DFT results

Within r2SCAN on HSE06 geometries, an osmium-on-zirconium substitution in monoclinic ZrO$_{2}$ (charge 0, spin 1, about C1 symmetry, nucleus: Zr with 7 O at 2.06 to 2.33 Å, 3.36 Å from the atom with the most spin) (remark: hardly checked against measurements for such a metal; the isotropic part lacks core polarization; in a test radical the isotropic part was over 25% off the all-electron value) is found to have a ⁹¹Zr anisotropic hyperfine coupling constant b (A∥ = a + 2b) of -0.69 MHz.
Within hybrid DFT (HSE06), the nitrogen–nitrogen complex (N$_{\mathrm{O}}$–N$_{\mathrm{O}}$) in ordered Hf$_{0.5}$Zr$_{0.5}$O$_{2}$ (Pc, no. 7) (polar orthorhombic phase, Hf and Zr in alternate (001) planes, charge +3, spin 1/2, on the O site with 2 Hf and 1 Zr at a mean 2.11 Å and the O site with 2 Hf and 2 Zr at a mean 2.19 Å, about C1 symmetry, nucleus: Zr with 5 O at 1.97 to 2.20 Å and 2 N at 2.26 to 2.42 Å, 2.42 Å from the atom with the most spin) (remark: the isotropic part lacks core polarization) is found to have a ⁹¹Zr anisotropic hyperfine coupling constant b (A∥ = a + 2b) of -7.75 MHz.